Computed values

## complex of SiH3SiHCl2 with HN(CH3)2 resulting from gas-phase silyl group transfer between SiH3N(CH3)2 and SiH2Cl2, multiplicity = 1
PW6B95-D3(BJ)//ωB97X-D3(BJ) results
remark: not checked against measurements
enthalpy relative to the separated reactants at 298 K: 16.4 kJ/mol